compound, symmetry, theory, result, observed
B1 tantalum carbide, -, AM05, electronic density of states near the Fermi level (within about 0.2 eV) 0.302 states/eV per atom; avg. Fermi velocity vF 9.975 10⁵ m/s; isotropic shear modulus μ (Hill approximation) 231.3 GPa; isotropic Young's modulus in the Voigt–Reuss–Hill (VRH) scheme 569.1 GPa; elastic stiffness constant C11 784.1 GPa; elastic stiffness constant C12 135.6 GPa, "shear modulus = 221 GPa, Young's modulus = 560 GPa, C11 = 595 GPa (B1, single crystal, ultrasonics), C12 = 150 GPa (B1, single crystal, neutron data)"
TiNbGe2, Cmmm, DFT-PBEsol, formation energy per atom -0.41 eV/atom, -